Computed values

H6KMnNa (No. 119) by LDA -> volume 11.9 Å³/atom
AuC2HgSc4 (No. 187) by r²SCAN (remark: doubtful) -> volume 17.4 Å³/atom